Computed values

We ran PET-OMAD-S (machine-learned potential) on Ag substituting for Mg (AgMg) (16-fold site) in Al12ScMg16 in I-43m, No. 217 (1-in-16 replacement) and found that its substitution energy is 0.08 eV.